Compound & Space group & Functional & Result \\
\hline
Sr$_{3}$In$_{2}$Si$_{4}$ (strontium indium silicide) & C2/m & r²SCAN & unscreened Drude plasma frequency ħω_p 1.70 eV; smallest principal Drude plasma energy ħω_p 1.12 eV; lowest-energy plasmon 12.38 eV; percentage of solar radiation absorbed by an opaque slab 53 %; daylight transmittance of a 10 nm film 23 %; spectral width of the hyperbolic regime 0.00 eV \\
Zr2FeAu & P4/mmm & r²SCAN & unscreened Drude plasma frequency ħω_p 4.29 eV; smallest principal Drude plasma energy ħω_p 2.91 eV; lowest-energy plasmon 13.29 eV; percentage of solar radiation absorbed by an opaque slab 42 %; daylight transmittance of a 10 nm film 28 %; spectral width of the hyperbolic regime 0.00 eV \\
intermetallic Sc$_{3}$Zn$_{2}$In$_{3}$ & P$\bar{6}$2m & r²SCAN & unscreened Drude plasma frequency ħω_p 3.60 eV; smallest principal Drude plasma energy ħω_p 3.27 eV; lowest-energy plasmon 13.08 eV; Q$_{LSP}$ (−ε′/ε″) at 633 nm 0.07; percentage of solar radiation absorbed by an opaque slab 43 %; daylight transmittance of a 10 nm film 26 % \\
intermetallic RhPd$_{2}$Ga$_{8}$ & C2/m & r²SCAN & unscreened Drude plasma frequency ħω_p 5.14 eV; smallest principal Drude plasma energy ħω_p 4.13 eV; lowest-energy plasmon 14.94 eV; Q$_{LSP}$ (−ε′/ε″) at 633 nm 0.31; percentage of solar radiation absorbed by an opaque slab 35 %; daylight transmittance of a 10 nm film 21 % \\
Nb$_{4}$InGaB$_{2}$ (niobium indium gallium boride) & P$\bar{6}$m2 & r²SCAN & unscreened Drude plasma frequency ħω_p 2.98 eV; smallest principal Drude plasma energy ħω_p 2.67 eV; lowest-energy plasmon 19.15 eV; percentage of solar radiation absorbed by an opaque slab 49 %; daylight transmittance of a 10 nm film 26 %; spectral width of the hyperbolic regime 0.00 eV \\
Ba3Pt3Zn2 & Cmcm & r²SCAN & unscreened Drude plasma frequency ħω_p 2.38 eV; smallest principal Drude plasma energy ħω_p 2.12 eV; lowest-energy plasmon 9.94 eV; percentage of solar radiation absorbed by an opaque slab 51 %; daylight transmittance of a 10 nm film 36 %; spectral width of the hyperbolic regime 0.00 eV \\
SrPdCuSb$_{2}$ (strontium palladium copper antimonide) & P4/nmm & r²SCAN & unscreened Drude plasma frequency ħω_p 4.10 eV; smallest principal Drude plasma energy ħω_p 3.43 eV; lowest-energy plasmon 13.30 eV; Q$_{LSP}$ (−ε′/ε″) at 633 nm 0.69; percentage of solar radiation absorbed by an opaque slab 40 %; daylight transmittance of a 10 nm film 56 % \\
intermetallic Mn$_{2}$Al$_{3}$ & I4/mmm & r²SCAN & unscreened Drude plasma frequency ħω_p 3.95 eV; smallest principal Drude plasma energy ħω_p 2.55 eV; lowest-energy plasmon 17.29 eV; Q$_{LSP}$ (−ε′/ε″) at 633 nm 0.13; percentage of solar radiation absorbed by an opaque slab 38 %; daylight transmittance of a 10 nm film 18 % \\
UIr3 & Pm-3m & r²SCAN & unscreened Drude plasma frequency ħω_p 4.57 eV; lowest-energy plasmon 14.85 eV; percentage of solar radiation absorbed by an opaque slab 41 %; daylight transmittance of a 10 nm film 16 %; average interband ε₂ between 800 and 2500 nm 44 \\
Sr2Ag2Al & Fdd2 & r²SCAN & unscreened Drude plasma frequency ħω_p 3.12 eV; smallest principal Drude plasma energy ħω_p 2.23 eV; lowest-energy plasmon 8.85 eV; Q$_{LSP}$ (−ε′/ε″) at 633 nm 0.95; percentage of solar radiation absorbed by an opaque slab 32 %; daylight transmittance of a 10 nm film 38 % \\
intermetallic BaIn$_{7}$ & P4/mmm & r²SCAN & unscreened Drude plasma frequency ħω_p 5.01 eV; smallest principal Drude plasma energy ħω_p 2.45 eV; lowest-energy plasmon 10.58 eV; Q$_{LSP}$ (−ε′/ε″) at 633 nm 0.12; percentage of solar radiation absorbed by an opaque slab 32 %; daylight transmittance of a 10 nm film 15 % \\
SrPtSb & P-6m2 & r2SCAN+rVV10 & unscreened Drude plasma frequency ħω_p 4.82 eV; smallest principal Drude plasma energy ħω_p 2.99 eV; lowest-energy plasmon 3.36 eV; interband threshold energy E$_{ib}$ 0.84 eV; photon-energy span of the clear window above the plasmon 0.00 eV; Q$_{LSP}$ (−ε′/ε″) at 633 nm 0.38 \\
intermetallic La$_{2}$Rh$_{4}$AuSn$_{3}$ & P$\bar{4}$m2 & r²SCAN & unscreened Drude plasma frequency ħω_p 3.43 eV; smallest principal Drude plasma energy ħω_p 2.37 eV; lowest-energy plasmon 12.13 eV; Q$_{LSP}$ (−ε′/ε″) at 633 nm 0.11; percentage of solar radiation absorbed by an opaque slab 42 %; daylight transmittance of a 10 nm film 27 % \\
Cr$_{4}$InAlC$_{2}$ (chromium indium aluminum carbide) & P$\bar{6}$m2 & r²SCAN & unscreened Drude plasma frequency ħω_p 2.32 eV; smallest principal Drude plasma energy ħω_p 1.00 eV; lowest-energy plasmon 13.03 eV; percentage of solar radiation absorbed by an opaque slab 47 %; daylight transmittance of a 10 nm film 23 %; spectral width of the hyperbolic regime 0.00 eV \\
intermetallic Ti$_{3}$Pt$_{4}$ & R$\bar{3}$ & r²SCAN & unscreened Drude plasma frequency ħω_p 2.36 eV; smallest principal Drude plasma energy ħω_p 2.09 eV; lowest-energy plasmon 12.03 eV; percentage of solar radiation absorbed by an opaque slab 43 %; daylight transmittance of a 10 nm film 20 %; spectral width of the hyperbolic regime 0.00 eV \\
Y$_{8}$BSe$_{4}$S$_{3}$ & R$\bar{3}$m & r²SCAN & unscreened Drude plasma frequency ħω_p 2.84 eV; smallest principal Drude plasma energy ħω_p 2.40 eV; lowest-energy plasmon 17.14 eV; Q$_{LSP}$ (−ε′/ε″) at 633 nm 0.40; percentage of solar radiation absorbed by an opaque slab 52 %; daylight transmittance of a 10 nm film 63 % \\
BaAg8Zn4 & I4/mmm & r²SCAN & unscreened Drude plasma frequency ħω_p 5.64 eV; smallest principal Drude plasma energy ħω_p 5.37 eV; lowest-energy plasmon 7.43 eV; Q$_{LSP}$ (−ε′/ε″) at 633 nm 1.6; percentage of solar radiation absorbed by an opaque slab 21 %; daylight transmittance of a 10 nm film 34 % \\
YPd3Ag2 & Cmmm & r²SCAN & unscreened Drude plasma frequency ħω_p 4.87 eV; smallest principal Drude plasma energy ħω_p 4.12 eV; lowest-energy plasmon 8.09 eV; percentage of solar radiation absorbed by an opaque slab 45 %; daylight transmittance of a 10 nm film 30 %; spectral width of the hyperbolic regime 0.00 eV \\
antiperovskite Mn$_{4}$N & - & r²SCAN & unscreened Drude plasma frequency ħω_p 3.26 eV; lowest-energy plasmon 12.90 eV; percentage of solar radiation absorbed by an opaque slab 53 %; daylight transmittance of a 10 nm film 26 %; average interband ε₂ between 800 and 2500 nm 15 \\
intermetallic Ba$_{2}$Cu$_{2}$Ga & Immm & r²SCAN & unscreened Drude plasma frequency ħω_p 3.27 eV; smallest principal Drude plasma energy ħω_p 2.51 eV; lowest-energy plasmon 9.03 eV; Q$_{LSP}$ (−ε′/ε″) at 633 nm 0.27; percentage of solar radiation absorbed by an opaque slab 44 %; daylight transmittance of a 10 nm film 36 % \\
intermetallic Sr$_{2}$AlSn & P2$_{1}$/m & r²SCAN & unscreened Drude plasma frequency ħω_p 2.14 eV; smallest principal Drude plasma energy ħω_p 1.27 eV; lowest-energy plasmon 10.93 eV; percentage of solar radiation absorbed by an opaque slab 57 %; daylight transmittance of a 10 nm film 31 %; spectral width of the hyperbolic regime 0.14 eV \\
intermetallic PdZn$_{2}$In & P6$_{3}$/mmc & r²SCAN & unscreened Drude plasma frequency ħω_p 6.90 eV; smallest principal Drude plasma energy ħω_p 5.64 eV; lowest-energy plasmon 12.35 eV; percentage of solar radiation absorbed by an opaque slab 32 %; daylight transmittance of a 10 nm film 14 %; spectral width of the hyperbolic regime 0.00 eV \\
intermetallic Mg$_{3}$Zn$_{2}$Ga & Cmmm & r²SCAN & unscreened Drude plasma frequency ħω_p 8.86 eV; smallest principal Drude plasma energy ħω_p 8.57 eV; lowest-energy plasmon 12.42 eV; Q$_{LSP}$ (−ε′/ε″) at 633 nm 2.6; percentage of solar radiation absorbed by an opaque slab 14 %; daylight transmittance of a 10 nm film 25 % \\
Tb2ReC2 & Pnma & r²SCAN & unscreened Drude plasma frequency ħω_p 2.50 eV; smallest principal Drude plasma energy ħω_p 2.17 eV; lowest-energy plasmon 17.07 eV; percentage of solar radiation absorbed by an opaque slab 54 %; daylight transmittance of a 10 nm film 33 %; spectral width of the hyperbolic regime 0.00 eV \\
BaPd2Si & R-3m & r²SCAN & unscreened Drude plasma frequency ħω_p 5.81 eV; smallest principal Drude plasma energy ħω_p 1.89 eV; lowest-energy plasmon 10.71 eV; Q$_{LSP}$ (−ε′/ε″) at 633 nm 0.24; percentage of solar radiation absorbed by an opaque slab 39 %; daylight transmittance of a 10 nm film 40 % \\
Ca3Au2Sn2 & C2/m & r²SCAN & unscreened Drude plasma frequency ħω_p 3.36 eV; smallest principal Drude plasma energy ħω_p 2.20 eV; lowest-energy plasmon 11.65 eV; percentage of solar radiation absorbed by an opaque slab 49 %; daylight transmittance of a 10 nm film 24 %; spectral width of the hyperbolic regime 0.17 eV \\
NiPdPtGa & F-43m & r²SCAN & unscreened Drude plasma frequency ħω_p 3.91 eV; lowest-energy plasmon 16.91 eV; Q$_{LSP}$ (−ε′/ε″) at 633 nm 0.02; percentage of solar radiation absorbed by an opaque slab 40 %; daylight transmittance of a 10 nm film 29 %; average interband ε₂ between 800 and 2500 nm 44 \\
Pd$_{6}$AlTe (palladium aluminum telluride) & P4/mmm & r²SCAN & unscreened Drude plasma frequency ħω_p 3.19 eV; smallest principal Drude plasma energy ħω_p 2.18 eV; Q$_{LSP}$ (−ε′/ε″) at 633 nm 0.13; percentage of solar radiation absorbed by an opaque slab 39 %; daylight transmittance of a 10 nm film 17 %; spectral width of the hyperbolic regime 0.00 eV \\
Y$_{2}$CoCdC (yttrium cobalt cadmium carbide) & P4/mmm & r²SCAN & unscreened Drude plasma frequency ħω_p 3.00 eV; smallest principal Drude plasma energy ħω_p 2.80 eV; lowest-energy plasmon 14.19 eV; percentage of solar radiation absorbed by an opaque slab 49 %; daylight transmittance of a 10 nm film 27 %; spectral width of the hyperbolic regime 0.00 eV \\
Y3Ru2Sn3 & C2/m & r²SCAN & unscreened Drude plasma frequency ħω_p 3.23 eV; smallest principal Drude plasma energy ħω_p 2.76 eV; lowest-energy plasmon 14.27 eV; percentage of solar radiation absorbed by an opaque slab 44 %; daylight transmittance of a 10 nm film 24 %; spectral width of the hyperbolic regime 0.00 eV \\
intermetallic Hf$_{4}$In$_{3}$ & P6/mmm & r²SCAN & unscreened Drude plasma frequency ħω_p 3.52 eV; smallest principal Drude plasma energy ħω_p 2.57 eV; lowest-energy plasmon 14.60 eV; percentage of solar radiation absorbed by an opaque slab 43 %; daylight transmittance of a 10 nm film 21 %; spectral width of the hyperbolic regime 0.00 eV \\
ZrRuPtZn & F-43m & r²SCAN & unscreened Drude plasma frequency ħω_p 2.45 eV; lowest-energy plasmon 14.84 eV; percentage of solar radiation absorbed by an opaque slab 44 %; daylight transmittance of a 10 nm film 27 %; average interband ε₂ between 800 and 2500 nm 46 \\